{"compound": "SnGeSi2C2", "space_group": "Pmm2", "system": "2 + 2 superlattice", "method": "LAK", "theoretical band gap [eV]": 0.00}
{"compound": "CsKCAs2", "space_group": "#8", "system": "1/1 SL", "method": "HSE06", "theoretical band gap [eV]": 1.98}
{"compound": "Na2SrCaSb2", "space_group": "#115", "system": "1/1 SL", "method": "GW (G0W0@r²SCAN)", "theoretical band gap [eV]": 2.58}
{"compound": "Pd2AlCu", "space_group": "#51", "system": "2/2 SL", "method": "HSE06", "theoretical band gap [eV]": 0.00}